First-principles data

We ran r2SCAN+rVV10 on the band of the O-H stretch of weakly hydrogen-bonded OH bonded to Si (one mode per cell) at the reacting site after the step O-Mo(NMe2)3* → O-MoH(NMe2)2* + MeN=CH2 (earlier: Mo(NMe2)4 binds at O-H and loses NMe2 as HNMe2) on α-cristobalite SiO<sub>2</sub>(101) slab bearing 4.9 single silanols (≡Si-OH) per square nanometer of surface (in-plane cell area of 1.6 nm²) (remark: the product may have lower forms) and found that its avg. bond length (stretching bonds) is 0.985 Å, its interatomic force constant along the bond axis, from the Cartesian Hessian is 37.4 eV/Å² and its hydrogen-bond length from H to H is 1.87 Å.